DFT results

When AsMnO8Y2(100) (space group I-4m2) (slab thickness = 10.6 Å) is calculated with LDA, the CBM depth below vacuum is 5.4 eV.